Crystal, Case, Theory, Remark, "EB(Ga 2p) − ⟨EB(Ga 2p, defect-free film)⟩ [eV]"
amorphous In-Ga-Zn oxide (In:Ga:Zn = 5:1:6), "Ga atom (neighbours O at 1.81, 1.87, 1.93 and 1.98 Å; H at 1.83 Å; nearest metal In at 3.01 Å; 1.83 Å from the defect) at an O vacancy holding one H (charge +1; as H on metal; the missing O was bonded to 1 In, 1 Ga and 2 Zn; nearest metals Ga at 1.8 Å, Zn at 2.0 Å, In at 2.1 Å, Zn at 2.7 Å and Zn at 3.0 Å)", LAK ΔSCF on r2SCAN geometries, "not checked against measurements; a learned potential made the glass; without the cell's charged background, about 0.2 eV higher per unit of positive charge", 0.20